Computed values

DD-r2SCAN predicts that Be on Al's site next to Zr on Al's site in wurtzite AlN (P63mc) (in its lowest form at each charge) (remark: not checked against measurements) has a lowest eigenvalue of the elastic dipole tensor in charge state +1, with the Fermi level at the VBM (positive for lattice expansion) of 6.4 eV, a P_2 (principal elastic dipole components ordered P_1 ≤ P_2 ≤ P_3, positive = expansive), q = +1, E_F = E_VBM of 6.8 eV and a maximum principal elastic dipole, charge +1, E_F − E_VBM = 0 (positive for expansion) of 14.3 eV.

DFT-r2SCAN predicts that an extra Mn atom in organosilicate glass (SiCOH) with CH2 as a quarter of its bridges (charge 0, mean over cells' lowest sites) (remark: the glass is a bond-switching model) has a Bader charge of Mn of 1.21 e and a N↑ − N↓ of 5 μ_B.

ωB97M-V//ωB97X-D3(BJ) (ωB97X-V for some structures) predicts that the gas-phase oxidative addition Ru(PhEt) + HF → RuH(PhEt)F (PhEt: ethylbenzene) (remark: this method missed its lab check on transition metals' reaction enthalpies) has an enthalpy change of the reaction at 298 K of -162.8 kJ/mol, a Gibbs free energy change for the reaction at 100 °C and 1 bar of -105.8 kJ/mol, a Gibbs free energy change for the reaction at 200 °C and 1 bar of -90.0 kJ/mol, a Gibbs free energy change for the reaction at 300 °C and 1 bar of -74.1 kJ/mol and a Gibbs free energy change for the reaction at 400 °C and 1 bar of -58.2 kJ/mol.

r2SCAN + one-dimensional multiphonon theory with HSE06 coupling predicts that the Sc-F pair (Sc_Ga–F_i) in wurtzite gallium mononitride (spin magnetic moments of 1 and 0 μB in charge states 0 and -1, respectively) (remark: one charge is never the lowest (negative U); other routes probably dominate; such values missed their lab check badly, and real capture can be far faster) has a σ_n (direct multiphonon, 300 K, q = 0) of 4.7e-19 cm².

DFT-PBEsol predicts that a cluster of 4 Nb atoms on the clean β-Mo2N(001) surface (most favorable stacked or standing-up configuration) has a shortest Nb-Nb internuclear distance in the cluster of 2.27 Å, a closest contact with a surface N atom of 2.10 Å, a Bader net charge on the supported cluster (positive = electron-deficient) of 1.17 e, a net spin magnetization of the cluster by Hirshfeld partitioning of 0.0 μ_B and a cluster–support adhesion energy, E_adh (gas-phase cluster fixed in the adsorbed geometry as reference, positive for binding) of 10.81 eV.

ωB97M-V/C-PCM//B3LYP-D4 with no outer waters gives the aqueous-phase reaction [Pd(C2H7NO)(H2O)2]²⁺ + C2H7NO → [Pd(C2H7NO)2]²⁺ + 2 H2O (ligand, in any protonation state: ethanolamine) (remark: the same calculation in ωB97M-V/SMD missed its lab check) a log stability constant (log₁₀ K) at 25 °C of 17.1.

r2SCAN+rVV10 predicts that an NbOI2-type monolayer of NbOClI (Cl above, I below) (polar input structure, geometry optimized) (remark: this method missed its lab check) has a metal-site polar displacement along the M–O chains of 0.109 Å.

HSE06 on r2SCAN geometries predicts that an O atom (bonded to 1 In and 3 Zn; 2.57 Å from the defect) at interstitial H (charge -1; as H on metal; nearest metals Zn at 1.7 Å, Ga at 1.8 Å, In at 2.6 Å, Ga at 3.0 Å and Zn at 3.0 Å) in amorphous phase of In-Ga-Zn-O with 2:1:3 cation stoichiometry (remark: such values missed their lab check; a learned potential made the glass; usually not the lowest form at this charge) has a NQCC C_Q for ¹⁷O of 3.19 MHz.

DD-PBE0 on HSE06 geometries predicts that substitutional Ir on the Ga site in monoclinic gallium sesquioxide (charge +1, spin 1/2, on the Ga site with 6 O at a mean 2.00 Å, about Cs symmetry, nucleus: Ga with 4 O at 1.82 to 1.88 Å, 3.37 Å from the atom with the most spin, mean of 2 alike) has a ∫(ρ↑ − ρ↓) dV over the atom's Voronoi cell of 0.000 electrons.

LAK on r2SCAN geometries gives an In atom (bonded to 5 O; to 6 O without the defect; 2.49 Å from the defect) at interstitial H (charge -1; as a hydroxyl; nearest metals Zn at 2.2 Å, In at 2.4 Å, In at 2.5 Å, In at 2.7 Å and In at 3.1 Å) in amorphous In-Zn oxide (In:Zn = 5:1) (remark: such values missed their lab check, which had only other elements; a learned potential made the glass; the structure isn't a minimum in HSE06; it may ionize in a larger cell; metals trap two of the electrons, and in HSE06 such forms are almost never as stable as charge +1; includes a lasting rearrangement of the glass) a C_Q(¹¹⁵In) of 139 MHz.

DFT-r2SCAN gives substitutional Ti on the Cd site in zinc-blende cadmium(II) telluride (F-43m, #216) (most stable geometry for each charge state) (remark: not checked against measurements) an isotropic elastic dipole in charge state 0 (positive for lattice expansion) of -0.6 eV.

PBEsol ΔSCF on r2SCAN+rVV10 geometries predicts that a C atom (in C2H2; bonded to H and C, and to Si of the surface) of reacted C2H2 (inserted into a surface Ge-Si bond) on (100)-oriented Si0.5Ge0.5 in the 2×1 dimer reconstruction with one chemisorbed H at every dimer atom (surface coverage 0.82 nm⁻²) (remark: not checked against measurements; one random arrangement of the alloy; other products may be lower; less sure, as electrons probably drifted into a level that the hole pulls down) has a ΔBE(C 1s) vs. C bonded to H and C in C2H2(g) of -3.00 eV.

CCSD(T) with measured sublimation enthalpies and rev-vdW-DF2's formation energy of the solid gives the reaction Ru(EtCp)2(g) + Al(CH3)3(g) → RuAl(s) + 14/3 CH3CCH(g) + 11/12 C2H4(g) + 7/6 CH4(g) a change in enthalpy on reaction, ΔH, at 298 K of 6.93 eV.

DD-PBE0 on HSE06 geometries predicts that substitutional Cd on the Si site in 4H-carborundum (4H polytype, charge 0, spin 1, on the hexagonal site of Si, about Cs symmetry, nucleus: Cd with 4 C at 2.11 to 2.20 Å, part of the defect, 2.18 Å from the atom with the most spin) (remark: the isotropic part lacks core polarization) has a ¹¹¹Cd isotropic hyperfine coupling constant of 263 MHz and an anisotropic ¹¹¹Cd hyperfine coupling constant b (A∥ = a + 2b) of 40.2 MHz.

DFT-r2SCAN predicts that a freestanding [110]-oriented nanowire, 1.05 nm in diameter, of PtAl2 (platinum dialuminide) (Fm-3m, #225) (modeled as a periodic Al14Pt7 cell of 21 atoms) (remark: partly reconstructed from the ideal cut) has an average bond length change upon relaxation from the ideal cut of -2.2 % and a largest center-to-center distance between atoms across the nanowire of 8.1 Å.

HSE06-D3(BJ) on r2SCAN+rVV10 geometries predicts that a bilayer of GaSe-type GaInS2 (S-Ga-In-S from the bottom) on HfSe2 in AbC BccB stacking (stacking sequence read from the bottom up, capital letters denote anions, lattice-matched by strain) (remark: not checked against measurements; sensitive to the layer spacing, which this method didn't relax) has an energy relative to AbC AbbA stacking of 24.96 meV per unit cell.